According to revPBE, ruthenium monosilicide (F-43m, #216) has an energy relative to the P213 structure of 907.2 meV/atom.

At the DFT-LDA level, HfSn (R-3m) (remark: doubtful: it includes the strain energy of another functional's geometry) shows an energy relative to the P213 structure of 114.6 meV/atom.

According to r²SCAN+rVV10, CoGe (F-43m) (remark: doubtful: it includes the strain energy of another functional's geometry) has an energy relative to the P213 structure of 728.7 meV/atom.

According to DFT-LDA, cobalt monosilicide (P6_3/mmc, #194) (remark: doubtful: it includes the strain energy of another functional's geometry) has an energy relative to the P213 structure of 804.1 meV/atom.

According to SCAN, RuGe (P63/mmc) (started as wurtzite) (remark: doubtful: it includes the strain energy of another functional's geometry) has an energy relative to the P213 structure of 518.3 meV/atom.

According to SevenNet-l3i5 (machine-learned potential), manganese silicide (P6_3/mmc, #194) (hexagonal wurtzite as starting point) has an energy relative to the P213 structure of 699.8 meV/atom.

According to GGA-PBEsol, platinum monosilicide (Pmmn, #59) has an energy relative to the P213 structure of -152.5 meV/atom.

According to SCAN, nickel monosilicide (P6_3/mmc, #194) (remark: doubtful: it includes the strain energy of another functional's geometry) has an energy relative to the P213 structure of -1.18 meV/atom.

According to GGA-PBE, B2 iron monosilicide has an energy relative to the P213 structure of 24.98 meV/atom.

At the PET-OMAD-S+D3(BJ) (machine-learned potential) level, alpha-cristobalite SiO2 (P41212) shows an energy relative to the P213 structure of -6.94 meV/atom.